DFT (r2SCAN) predicts that FrAgCuPo2 (I-4m2) has a theoretical density of 7.961 g/cm3, an average nearest-neighbour interatomic distance of 3.069 angstrom, an a-axis lattice constant of 4.454 angstrom, a unit cell dimension c of 17.08 angstrom and an average Ag-site bond length (8 nearest neighbors) of 2.988 angstrom.
TM gives GeMoTe3 (R-3) a net magnetic moment μ of 0.52 μB/atom.
DFT-PBEsol predicts that Al1 Ga1 N1 P1 (P1) (+1.5% uniaxial strain along [100]) (remark: without LO-TO splitting) has a highest optical phonon frequency at Γ of 657 cm⁻¹.
MACE-MPA-0 (machine-learned potential) predicts that intermetallic Zr2VMo (Fm-3m) (remark: not the ground state) has a bulk modulus B0 of 125 GPa.
optPBE-vdW predicts that Cd1 Cu2 S1 Se3 Sn1 (Cm) (+3% uniaxial strain along [010]) has a total energy per atom referenced to zero strain of 3.896 meV atom⁻¹ and an axial stress under uniaxial loading (tensile positive) of 1.678 GPa.
DFT (r2SCAN) predicts that In3 Pd3 Pt3 Sc2 Zr1 (Imm2) (+2% biaxial strain in the (100) plane) (remark: without LO-TO splitting) has a highest optical phonon frequency at Γ of 211 cm⁻¹.
r2SCAN+D3(BJ) gives Ba2 Br1 In1 O3 (P4/nmm) (+2% biaxial strain in the (001) plane) a calculated band-gap energy of 2.52 eV.
r2SCAN+D3(BJ) predicts that the lutetium niobium oxide LuNbO4 (P4/nbm) (remark: doubtful) has a direction-averaged hole mass mh (harmonic mean) of 6.206 m_0.
DFT (r2SCAN) gives Y3LuCo4 (Cm) (at 2.5 GPa) a lowest optical-branch frequency at the BZ center (negative for an imaginary mode) of 84.99 cm⁻¹.
DFT-PBEsol predicts that the gallium niobium oxide GaNbO4 (I-4) (+2% uniaxial strain along [110], other dimensions held) has a low-frequency dielectric constant of 4.4.
PBEsol+D3(BJ) gives titanite-type CaGe2O5 (C2/c) (-1% biaxial strain in the (001) plane) a calculated minimum direct band gap of 2.769 eV.
DFT-PBEsol gives half-Heusler TaFeSb (+1.6% biaxial strain in the (111) plane) a volume per atom of 17.3 A^3/atom.